Simulation summary

When ordered Nb0.5Ta0.5Si [Pmm2] (-3% [001] uniaxial strain) is calculated with SCAN, the density of states within about 0.2 eV of the Fermi level is 0.365 states/eV per atom and the mean Fermi velocity is 7.366 10⁵ m/s. When In3ScO6 [R3] is calculated with GGA-PBEsol, the volume is 12.5 Å³/atom.